At the CCSD(T)//ωB97X-D3(BJ) level, the gas-phase dissociative ionization e⁻ + SnEtCl3 → SnCl3 + C2H5⁺ + 2 e⁻ (remark: not checked against measurements) shows a reaction threshold energy from thermochemistry at 0 K of 10.95 eV.
According to r2SCAN meta-GGA, Si3Ge (P-4m2) with a substitutional As concentration of 3.8×10²⁰/cm³ (1.04% of Si lattice sites) (ordered alloy, neutral dopant supercell, mm2 site bonded to 2 Si and 2 Ge, cell not relaxed after doping (undoped r2SCAN lattice), no spin-orbit) (remark: not checked against measurements; another form is close in energy, and other methods may prefer it) has a number of conduction-band electrons per donor of 1.
At the r2SCAN meta-GGA level, C on Si's site next to a vacancy of N in beta-Si3N4 (space group P63/m) (on the N site with 3 Si neighbours at a mean 1.73 Å, net spin 1 μB at charge +2 and 0 μB at charge +1) (remark: one charge is never the lowest (negative U); one charge would lose its carrier to a band; this method missed its lab check) shows a charge-state transition level (1+/2+) referenced to the VBM of -0.17 eV and a charge-state transition level (1+/2+) under the CBM of 5.15 eV.
At the harmonic transition-state theory on r²SCAN+rVV10//rev-vdW-DF2 level, the decomposition of surface-bound CH3CH2OH to surface-bound CH3CHOH and H on Ru(0001) with 9.8 coadsorbed O atoms per nm² (A = 1.02 nm²) (remark: the same calculation in rev-vdW-DF2 missed its lab check on clean surfaces' barriers; the barrier may be too high, as the path starts above the reactants' lowest state) shows a log10 of the rate constant of the forward reaction in s⁻¹ at 200 °C of 1.1, a log10 of the rate constant of the forward reaction in s⁻¹ at 300 °C of 3.2, a log10 of the rate constant of the forward reaction in s⁻¹ at 400 °C of 4.7 and a log10 of the reverse rate constant in s⁻¹ at 300 °C, per site at unit coverages of 9.6.
According to r²SCAN+rVV10, Hf0.5Zr0.5O2 (polar orthorhombic Pca2₁) doped with Zn on 3.12% of the cation sublattice and charge-balanced by vacancies on 1.56% of O sites ((111) film with εxx = εyy = 0% in the film plane, one Zr16Hf15ZnO63 SQS supercell, all polar units switched together via the tetragonal phase) (remark: this method missed its lab check; real films switch at far lower fields) has a forward intrinsic coercive field (maximum-slope estimate from the switching path) of 11.2 MV/cm and an intrinsic Ec from the steepest slope of the path (backward) of 10.8 MV/cm.
According to DFT (PBEsol), the band of the scissor of AsH2 bonded to Ge (one mode per cell) at the reacting site after the step AsH3(g) → AsH2* + H* (at the two atoms of one dimer (bare Ge and bare Ge)) on clean Si(001)-2×1, with its top two layers of Ge (simulation cell of 2.4 nm²) (remark: the product may have lower forms) has a harm. freq. of 926 cm-1.
At the rev-vdW-DF2 level, CH3 adsorbed on Al/Ir-terminated IrAl(110) precovered with 2.9 PF3 per nm² (1.02 nm² cell) shows a shortest adsorbate-to-substrate C–Ir bond distance of 2.18 Å and an internal C-H bond length of the adsorbate of 1.10 Å.
According to HSE06 on r²SCAN geometries, Cl_Te substitutional defect at a 30° Shockley partial with Te core in TeZn (space group No. 216) (Burgers vector 1/6⟨112⟩, line direction ⟨110⟩, glide plane (111), lowest-energy core found, one defect per 17.3 Å of line) (remark: the same calculation in r2SCAN missed its lab check in Si; includes the potential of a charged line, which depends on the cell) has an Eb to the dislocation (Eb > 0 attractive), EF − E_VBM = 0.5 eV of 1.35 eV and an Eb to the dislocation (Eb > 0 attractive), EF − E_VBM = 2.08 eV of 0.78 eV.
At the r²SCAN+rVV10 level, initially bare Si0.5Ge0.5(100), with buckled dimers (p(2×2)), after adsorbing 1.6 H per nm² (1.23 nm² cell) (remark: from a provisional projection; one random arrangement of the alloy) shows a mean ICOHP of the intact back bonds to Ge, Si before the modification (surface Ge bonded to 1 H of the added atoms) of -4.73 eV and a mean ICOHP of the intact back bonds to Ge, Si after the modification (surface Ge bonded to 1 H of the added atoms) of -5.11 eV.
According to r²SCAN with half a core hole, an O atom (neighbours Ga at 1.91 Å (which has 4 O), Ga at 1.93 Å (5 O), In at 2.05 Å (5 O); 1.44 Å from the defect) at an O vacancy (charge +2; the missing O was bonded to 1 In and 2 Ga; nearest metals Ga at 1.7 Å, Ga at 2.0 Å, In at 2.5 Å, Ga at 3.0 Å and Ga at 3.0 Å) in amorphous InGaO_x (In/Ga = 1/2) (broadening width 1 eV, energies corrected to reproduce the experimental peak in ZnO) (remark: such values missed their lab check; a learned potential made the glass) has a photon energy at which the O K-edge absorption cross section first reaches 0.25 Mb of 532.21 eV, a normalized first moment of the O K-edge XAS spectrum over 528–548 eV of 538.89 eV, an energy of the 1st of 4 peaks in the oxygen K-edge X-ray absorption spectrum of 534.9 eV, an energy position of oxygen K-edge XANES peak 2 of 4 of 536.5 eV, an O K-edge absorption peak energy (3rd of 4 peaks) of 539.1 eV and a position of the 4th of 4 absorption peaks at the O K edge of 546.0 eV.
At the DD-PBE0 + transition-state theory with r²SCAN prefactors level, V_O defect in amorphous In-Ga-Zn oxide, In/Ga/Zn = 1/4/1 (site-averaged) (remark: a learned potential made the glass; not checked against measurements) shows a log10(rate/s⁻¹) at T = 100 °C, vacancy migration by the lowest-barrier single hop, charge +2 of 3.8, a log10(rate/s⁻¹) at T = 250 °C, vacancy migration by the lowest-barrier single hop, charge +2 of 6.5 and a log10(rate/s⁻¹) at T = 400 °C, vacancy migration by the lowest-barrier single hop, charge +2 of 8.0.
According to harmonic transition-state theory on rev-vdW-DF2, the step from cyclo[C(CHCH)CH(O)CHCHCH]* and O* (initial state) to cyclo[C(CHC)CH(O)CHCHCH]* and OH* (final state) on the Rh(100) facet (remark: this method missed its lab check on barriers) has a lg(kf/s⁻¹) at 200 °C, site-normalised, unit coverages of 5.2, a lg(kf/s⁻¹) at 300 °C, site-normalised, unit coverages of 6.5, a lg(kf/s⁻¹) at 400 °C, site-normalised, unit coverages of 7.4 and a log10 of the reverse rate constant in s⁻¹ at 300 °C, per site at unit coverages of 6.1.
According to r²SCAN ΔSCF on r²SCAN+rVV10 geometries, a Si atom (in Cl5Si2; bonded to 3 Cl and Si) of the adsorbed product of the step O-H* + Si2Cl6 → O-Si(SiCl3)Cl2* + HCl (SiCl3 = trichlorosilyl) on a-Al2O3 with OH coverage of 7.2 nm⁻² (θ = 0.90 nm⁻²) (remark: not checked against measurements; one small patch, and a learned potential made the glass; the surface is metastable, as it has a lower form; the product may have lower forms) has a Si 2p3/2 binding energy minus that of Si bonded to 3 Cl and Si in gaseous Si2Cl6 of -1.20 eV, an initial-state Si 2p3/2 binding energy shift with respect to Si bound to 3 Cl and another Si in gaseous Si2Cl6 of -0.47 eV and a final-state contribution to the Si 2p3/2 core-level shift relative to Si bonded to 3 Cl and Si in gas-phase Si2Cl6 of -0.73 eV.
According to HSE06 hybrid DFT, polar orthorhombic Hf0.5Zr0.5O2 (space group Pca2_1) with 6.25% of the cations replaced by Sc and 3.12% of the anions replaced by H (no applied stress, random alloy modelled by one Hf15Zr15Sc2O62H2 SQS, single-domain, axis convention: 1 the longest axis, 3 parallel to P on the fluorite-referenced branch) (remark: not checked against measurements) has an elastic stiffness coefficient c44 (Voigt notation) of 90 GPa, an elastic stiffness coefficient c55 (Voigt notation) of 85 GPa and an elastic stiffness coefficient c66 (Voigt notation) of 122 GPa.
According to HSE06 hybrid DFT, interstitial C in diamond-cubic Ge (space group Fd-3m) (at the measured lattice, charge +1, spin 1/2, about C2v symmetry, nucleus: Ge with 4 Ge at 2.39 to 2.45 Å, 3.53 Å from the atom with the most spin, mean of 2 alike) has a N↑ − N↓ in the atom's Voronoi cell of 0.039 electrons, a l = 0 projected spin population in the atom's PAW sphere of 0.004 electrons and an atomic p spin population ρp (PAW sphere) of 0.024 electrons.
According to r²SCAN+rVV10, the reaction InMe2* → InMe* + Me* (further dissociation; following InMe3 → InMe2* + Me*; the grafted In is bonded to two O of the surface) on bare wurtzite ZnO(10-10) (1.34 nm² cell) (remark: not checked against measurements) has an Ea of 0.78 eV.
According to r²SCAN on r²SCAN+rVV10 geometries, a Cl atom (bonded to Si) of intact adsorbed SiH3Cl on bare (001) surface of C54-TiSi2 (θ = 0.64 nm⁻²) (remark: the thin slab distorts; the surface is metastable, as it has a lower form; at best metastable, as a reacted form is lower) has a Bader charge on Cl in the ground state of -0.77 e, a QTAIM charge of Cl in the presence of the core hole, including the hole's charge of -0.06 e and a Bader electrons gained by the adsorbate upon core-hole creation (overestimates the charge transfer) of 0.56.
At the r²SCAN+rVV10 level, the band of the torsion of OH bonded to Si (one mode per cell) at the reacting site before the step O-H* + Si(nPr)(OMe)3 → O-Si(OMe)3* + C3H8 on a-SiO2 surface at a coverage of 4.1 OH/nm² (simulation cell of 1.5 nm²) (remark: not checked against measurements; one small patch, and a learned potential made the glass; less sure, as it couples to atoms that were held) shows an integrated IR absorption intensity per cell, polarised along the surface normal of 22 km/mol.
According to r²SCAN with half a core hole, an O atom (neighbours Ga at 1.92 Å (which has 4 O), In at 2.16 Å (4 O), In at 2.37 Å (6 O), Zn at 2.37 Å (4 O); 2.19 Å from the defect) at an O vacancy (charge +2; the missing O was bonded to 1 In and 2 Ga; nearest metals Ga at 1.9 Å, Ga at 2.0 Å, In at 2.6 Å, In at 3.0 Å and Zn at 3.5 Å) in amorphous InGaZnO4 of low density (5.24 g/cm³) (remark: such values missed their lab check; a learned potential made the glass) has an O K-edge XANES onset shift (same atom, with defect minus without) of 0.49 eV and an O K-edge XANES centroid shift (same atom, with defect minus without) of -0.38 eV.
According to r2SCAN meta-GGA, Cu diffusing by the vacancy mechanism in Al2Au (space group No. 225) (Al-site substitutional–vacancy pair, vacancy also on the Al site) (remark: not checked against measurements; an upper bound; activation energies built on it missed their lab check) has an Em (3D) of 1.06 eV and a highest saddle-point energy for solute jumps, relative to the most stable solute–vacancy pair of 0.59 eV.
According to PBE0-D3(BJ)/SMD//B3LYP-D4, water attack on cluster-modeled TiO2 (Ti(OH)2F-OTi(OH)3) with Ti-O bond rupture in aqueous solution (3 extra explicit H2O, pure water, hydrolysis reaction) (remark: this method missed its lab check; includes the metal's uptake of water; the metal may hold too few waters; forms with a further bridge, which can be much lower, were left out) has a ΔG of the reactant complex vs. separated reactants (25 °C) of -4.2 kJ/mol and a free energy of the product complex with respect to the isolated reactants at 25 °C of 29.3 kJ/mol.
According to DFT (PBEsol), m-phase Hf0.5Zr0.5O2 with P21/c symmetry (in-plane lattice fixed to the polar phase's (011) plane at +2% biaxial strain, most stable orientation of this phase, one Hf16Zr16O64 special quasirandom structure) (remark: not checked against measurements) has a relative energy with respect to the ferroelectric Pca2_1 film of 17.0 meV per formula unit.
According to HSE06 hybrid DFT, a Zn vacancy defect in zinc-blende SeZn (space group No. 216) (most stable geometry for each charge state) (remark: it may have changed its form; a charge isn't stable at this strain; not checked against measurements) has a ΔEf at -2% biaxial strain in the (001) plane, lowest-energy defect orientation, q = -1, EF = E_VBM of -180 meV.
According to HSE06 hybrid DFT, a Sc-on-Sb substitution in BiSbTe3 (space group No. 10) (ordered alloy, chemical potentials referenced to the elemental phases) (remark: an unsure finite-size correction; a hybrid suits this metal reservoir poorly; not checked against measurements) has an E_form (EF at midgap) of -3.26 eV, a favoured charge state with the Fermi energy at the middle of the band gap of 0.00 e and a formation energy at the VBM for charge state 0 of -3.26 eV.
According to LAK on r²SCAN geometries, Ge-substituted cubic BN (F-43m) ([Ge] = 2.7×10²¹ cm⁻³, 3.12% of B sites) (neutral dopants on a regular lattice, r2SCAN cell of the dopant-free crystal, SOC off) (remark: not checked against measurements) has a number of conduction-band electrons per donor of 1.
At the rev-vdW-DF2//r²SCAN+rVV10 level, the etch step *InBr + Br2(g) → *InBr-Br + Br (on 1 P), where Br is shared with In (Br2 splitting its Br-Br bond; once the site has reacted with 1 Br2) on pristine InP(110) surface (cell area 1.47 nm²) (remark: not checked against measurements) shows an E_ads before reaction (negative = bound) of -0.98 eV and an energy change from the separated reactants to the product of -1.74 eV.
At the r2SCAN meta-GGA level, an added In atom in MoSi2 (space group I4/mmm) (having taken the site of one Si, which it pushed off) shows an In magnetic moment of 0 μ_B, a relaxation volume of 28.1 Å³, a minimum In-Si distance of 2.58 Å and a minimum In-Mo distance of 2.68 Å.
According to PBE0-D3(BJ) on r²SCAN+rVV10 geometries, one Cl2 molecule in GeS2 with an amorphous structure (most favorable site in one cell, center to nearest glass atom 3.68 Å before insertion, shortest contact after insertion 2.65 Å for Cl–S) (remark: not checked against measurements; a learned potential made the glass; for the intact gas, which may also react with the glass) has an energy of solution from the gas phase (negative if energetically favourable) of -0.61 eV.
At the r²SCAN + T-matrix level, an interstitial Cu atom in alpha-Ga2O3 (charge state +1) (remark: not checked against measurements; the defect's scattering is probably a little low; a charged defect's resonance can depend on the cell's size; rough, as an atom is too loosely held to be harmonic) shows a f_res,min from the phonon scattering phase shifts, sharp or broad resonance of 1.2 THz.
According to transition-state theory on r²SCAN+rVV10, the reaction Si-O + HBr → Si-Br + H-O of one molecule with one Si-O bond in amorphous HfSiO4 (at one 1.61 Å bond picked for a low transition state, with the attacked Si bonded to 4 O, and the leaving O to 1 Si and 1 Hf at an angle of 109° to the bond) (remark: not checked against measurements; a learned potential made the glass; other bonds change too; may be several orders of magnitude too high; the search is unsure in glasses with a metal; rough, as the saddle's unstable mode wasn't resolved; the attacked bond doesn't fully break; a higher saddle may lie on the way; no tunnelling or back reaction) has a log10 per-bond rate (s⁻¹, equilibrated with 1 bar of gas, 25 °C) of -2.4.
According to r²SCAN+rVV10, the etch step *Sn + *OH + HCl(g) → *Sn-Cl + H2O(g) (HCl turning OH into H2O; once the site has reacted with 1 HCl) on bare rutile SnO2(110) slab (in-plane cell area of 1.29 nm²) (remark: not checked against measurements; a better way to the gas may need less; sensitive to the slab's thickness) has an energy required to desorb the volatile reaction product of 2.27 eV.
According to r2SCAN meta-GGA, an O atom (bonded to 1 Ga and 2 Zn; to 1 In, 1 Ga and 2 Zn without the defect; 3.10 Å from the defect) at two interstitial H from a split H2 (charge 0; as one H on metal and a hydroxyl; the metals nearest to either H are Zn at 1.6 Å, Zn at 2.5 Å, In at 2.6 Å, In at 2.6 Å and In at 2.8 Å) in amorphous In-Ga-Zn oxide (In:Ga:Zn = 1:1:2) (remark: not checked against measurements; a learned potential made the glass; with the core hole its sign may differ) has an initial-state O 1s core-level binding energy shift relative to the O average in the defect-free film of 0.07 eV and an O 1s binding energy shift without final-state effects, relative to the same atom in the absence of the defect of -0.19 eV.